{"compound": "Rb5HoO4", "space_group": "Pmmn", "method": "r2SCAN+rVV10", "remark": "4f levels left out", "calculated band gap [eV]": 2.09}
{"compound": "BeGa2O4 (13-41) surface", "space_group": "R-3", "method": "r²SCAN", "surface energy [J/m2]": 1.47}